first transition state in the aqueous cleavage of the Si-O bond of Si(OH)F2-OH by HF with H3O⁺, 3 further explicit waters, etchant at 1 mol/L, its parts already together, associative path; at this point: Si-F forms by ωB97M-V/SMD//B3LYP-D4 → Si(central)–O(leaving) Wiberg index 0.80, partial charge on the central Si from IAO population analysis 2.05 e, q<sub>IAO</sub>(leaving O) -0.90 e, Wiberg bond order of the Si–F bond being formed 0.14
Ni(acac)2 on Ni(111), acac: acetylacetonate by optB88-vdW//rev-vdW-DF2 (remark: the same calculation in rev-vdW-DF2 missed its lab check) → E<sub>ad</sub> (negative = bound) -2.18 eV, E<sub>f</sub> (vs. Ni(s), CH<sub>4</sub>(g), H<sub>2</sub>O(g), H<sub>2</sub>(g)) 8.60 eV
ZnO (zinc oxide), vacancy–Si defect pair (Vac<sub>Zn</sub>–Si<sub>Zn</sub>), charge +1, spin 1/2, about C1 symmetry, nucleus: Zn with 4 O at 1.94 to 2.00 Å, 2.0 Å from the atom with the most spin, the lower in isotropic coupling's size of 2 such by DD-PBE0 on HSE06 geometries → zinc-67 nuclear quadrupole coupling constant (NQCC) 17.4 MHz, integrated spin magnetization in the atom's Voronoi volume 0.005 electrons
As substituting for Si at the Σ5 (310)[001] symmetric tilt grain boundary in diamond-cubic Si, charge 0, one solute atom per 0.94 nm² by DD-PBE0 (remark: not checked against measurements; a carrier is delocalized, so it depends on the cell's size; its electronic state is unsure) → segregation energy at the most stable site, relative to a substitutional site in bulk Si (negative = favorable segregation) -0.13 eV
β-Ga<sub>2</sub>O<sub>3</sub>, vacancy–Ge defect pair (Vac<sub>Ga</sub>–Ge<sub>Ga</sub>), in its lowest form at each charge by HSE (remark: the supercell may bias an open shell's anisotropy; not checked against measurements) → change in defect formation energy at -1.5% volumetric strain under hydrostatic deformation, charge state 0 -112 meV, change in defect formation energy at +1.5% volumetric strain under hydrostatic deformation, charge state 0 94 meV, formation enthalpy change of the defect in charge state 0 with -2% equibiaxial strain in the (001) plane -483 meV, formation enthalpy change of the defect in charge state 0 with +2% equibiaxial strain in the (001) plane 465 meV, change in defect formation energy at -1% strain under uniaxial stress along [100], charge state 0 -6 meV, change in defect formation energy at +1% strain under uniaxial stress along [100], charge state 0 5 meV
bare monoclinic HfO2(001), ordered monolayer of the thiol C18H38S (R-SH → RS* + H*, R = octadecyl, H* on a surface anion) by rev-vdW-DF2 (remark: this kind of calculation missed its lab check; at one density or more, includes a rearrangement of the surface) → surface coverage giving the lowest energy per molecule, out of 2.53 and 3.79 3.79 molecules/nm²
near-surface diffusion of atomic B into the Pt(111) slab, 2.1 B atoms/nm², from its most stable site on the surface to that up to 2.15 Å deep by RPBE + harmonic transition-state theory on rescaled rev-vdW-DF2 geometries and vibrations (remark: not checked against measurements) → log₁₀ k (T = 200 °C, k in s⁻¹) 13.0, log₁₀ k (T = 300 °C, k in s⁻¹) 13.1, log₁₀ k (T = 400 °C, k in s⁻¹) 13.1
CH<sub>4</sub>(ads) → CH<sub>3</sub>(ads) + H(ads) on Al-terminated Al<sub>3</sub>Ta(110) by RPBE//rev-vdW-DF2 (remark: not checked against measurements) → reaction energy with each species adsorbed separately 0.67 eV